Computed values

According to DFT (PBEsol), CuMoO4-III (space group P-1) (+2% biaxial strain in the (001) plane, other dimensions held) (remark: doubtful) has a strain energy of 6.621 meV atom⁻¹ and a mean in-plane normal stress in the tension-positive convention of 5.800 GPa.